| formula | space group | system | method | result |
|---|---|---|---|---|
| orthorhombic Ba<sub>3</sub>RuO<sub>5</sub> | Immm | - | DFT-PBEsol | lattice parameter along the a axis 3.824 Å; b 6.083 Å; unit cell dimension c 12.42 Å; ρ<sub>calc</sub> 6.818 g/cm3; nearest-neighbor distance averaged over all atoms 2.245 Å; Ba–neighbour distance averaged over the 7 closest atoms 2.736 Å |
| alpha-P<sub>3</sub>N<sub>5</sub> | C2/c | O<sub>N</sub> (site 2 of 3), substituted fraction x = 1/20 | DFT-HSE06 | lattice parameter along the a axis 8.172 Å; b 5.893 Å; unit cell dimension c 9.092 Å; ⟨d<sub>NN</sub>⟩ (dopant site, 2-fold coordination) 1.645 Å; atomic volume change ΔΩ/Ω<sub>0</sub> 0.759 % |
| Zr5AlC2 | P-6m2 | - | DFT-r2SCAN | lattice parameter along the a axis 3.303 Å; unit cell dimension c 15.32 Å |
| tetragonal Ta<sub>4</sub>Mo | I4/m | - | DFT-r2SCAN | lattice parameter along the a axis 7.356 Å; unit cell dimension c 3.240 Å; ρ<sub>calc</sub> 15.53 g/cm3; nearest-neighbor distance averaged over all atoms 2.765 Å; shortest interatomic distance d<sub>min</sub> 2.765 Å |
| cubic NpCo<sub>2</sub> | Fd-3m | La<sub>Np</sub>, 12.5% La substitution | DFT-PBEsol | lattice parameter along the a axis 6.845 Å; ⟨d<sub>NN</sub>⟩ (dopant site, 16-fold coordination) 2.930 Å; atomic volume change ΔΩ/Ω<sub>0</sub> 2.012 % |
| hexagonal Ni<sub>3</sub>In | P6<sub>3</sub>/mmc | W<sub>In</sub>, substituted fraction x = 1/6 | DFT-PBEsol | lattice parameter along the a axis 5.214 Å; unit cell dimension c 4.174 Å; ⟨d<sub>NN</sub>⟩ (dopant site, 12-fold coordination) 2.546 Å; atomic volume change ΔΩ/Ω<sub>0</sub> -1.745 % |
| monoclinic BaAs<sub>2</sub>P | C2/m | - | DFT-HSE06 | lattice parameter along the a axis 11.86 Å; b 7.987 Å; unit cell dimension c 4.965 Å; ρ<sub>calc</sub> 4.896 g/cm3; nearest-neighbor distance averaged over all atoms 2.531 Å; β angle of the conventional unit cell 113.3 deg |
| orthorhombic Ca<sub>2</sub>MnWN<sub>4</sub> | Pmn2<sub>1</sub> | - | DFT-HSE06 | lattice parameter along the a axis 7.097 Å; b 6.342 Å; unit cell dimension c 5.498 Å |